First-principles data

r²SCAN run on YMnFeO₄ (space group #91) finished: volume = 12.3 Å³/atom
r²SCAN run on Al₃RhS₆ (space group #146) finished: volume = 17.1 Å³/atom